First-principles data

[r²SCAN] PbCaTeS (P4/mmm): lattice parameter a = 4.370 Å, unit-cell parameter c = 6.235 Å, density ρ = 5.674 g/cm^3, ⟨dNN⟩ = 3.090 Å, avg. distance from Te to its 6 NNs = 3.099 Å, avg. distance from S to its 6 NNs = 3.099 Å
[r²SCAN] AlB2-type ZrB2, Cu incorporated on the Zr sublattice, Cu doping level: 12.5%: electronic DOS in a window of about ±0.4 eV centered on the Fermi energy = 0.158 states/eV per atom